NH3 adsorbed on Mo(321) already carrying 7.2 Br adatoms per square nanometre, 1.11 nm² cell | rev-vdW-DF2 | d_min(N–Mo), adsorbate N to surface Mo: 2.29 Å | r(N–H) within the adsorbate: 1.03 Å